## wurtzite-type AlN containing Si at 6.25% of cation sites and charge-balancing cation vacancies at 2.08% of cation sites, (0001) film at -1% biaxial strain, one quasi-random Al44Si3N48 cell, single domain
DFT (r2SCAN) results
remark: the same calculation in r2SCAN+rVV10 missed its lab check
out-of-plane d33,f of a substrate-clamped film: 3.22 pm/V

## the sublimation 2 Sm(C2H12B2N)3(s) → Sm2B12C12H72N6(g) (C2H12B2N has SMILES [BH3-][N+]([BH3-])(C)C), chain structure, space group P21/c, 4 formula units per primitive cell
r2SCAN-D4//rev-vdW-DF2 results
remark: the same calculation in rev-vdW-DF2 missed its lab check on differences between like compounds
sublimation energy excluding zero-point and thermal contributions: 173.4 kJ/mol
approximate solid-to-gas enthalpy change at 298 K (static energy change − 2RT): 168.4 kJ/mol

## pseudomorphic V overlayer on Pt(111)
rev-vdW-DF2 results
remark: the same calculation in r2SCAN+rVV10 missed its lab check on wetting; the program warned about an electronic state
mean adatom binding energy in the first ML, gas-phase atom reference (positive = bound): 5.55 eV

## gaseous CoCl2(NCMe), name: (acetonitrile)dichlorocobalt
binary-encounter-Bethe (BEB) theory on Hartree-Fock orbitals with an ωB97M-V threshold results
remark: not checked against measurements; Hartree-Fock's electronic state may differ from DFT's
total electron impact ionisation cross-section at 10 eV: 0.0418 Å²
total electron impact ionisation cross-section at 12 eV: 0.502 Å²
total electron impact ionisation cross-section at 15 eV: 2.32 Å²
total electron impact ionisation cross-section at 20 eV: 5.37 Å²
total electron impact ionisation cross-section at 30 eV: 9.87 Å²
total electron impact ionisation cross-section at 50 eV: 13.8 Å²

## a-In2O3, In atom (bonded to 6 O at 2.09 to 2.35 Å) (the higher in coupling of 2 such), defect-free, quenched sample 1
DFT (r2SCAN) results
remark: such values missed their lab check, which had only other elements; a learned potential made the glass
indium-115 quadrupolar coupling C_Q: 238 MHz
quadrupolar asymmetry: 0.87

## (Zn, Ti)-codoped GaN in the rocksalt structure (25% and 25% of cation sites, respectively), stress-free, one quasi-random Ga24Zn12Ti12N48 cell
HSE06 on r2SCAN+rVV10 geometries results
remark: the same calculation in r2SCAN+rVV10 missed its lab check
ΔE relative to wurtzite: 505.6 meV per formula unit

## aqueous cleavage of the Si-H bond of Si(SiH3)3-H (a cluster model of silicon) by water (helped by F⁻), 3 further explicit waters, etchant at 1 mol/L, associative path
LC-ωPBE-D3(BJ)/SMD//B3LYP-D4 results
remark: this method missed its lab check; the change with temperature is unreliable
lg(k/s⁻¹) per bond from Eyring theory at 80 °C and c(etchant) = 1 mol/L: -9.7

## atomic O adsorbed on GaN(0001), with three Cl for every four top Ga atoms, coverage 0.95 per nm²
r2SCAN+rVV10 results
remark: the slab has an unscreened polarization field; a bond of the surface opens
q_ads (Bader, net): -0.81 e
VL shift upon adsorption: 0.08 eV
absolute value of the Hirshfeld magnetic moment on the adsorbate: 0.00 Bohr magnetons